Simulation summary

compound; symmetry; theory; remark; result
NiCo2NbSi5; P3m1; MACE-MPA-0 (machine-learned potential); -; volume 13.9 Å³ per atom
B6As5Sb; Pm; r2SCAN; doubtful; mean electron mass 0.29 electron masses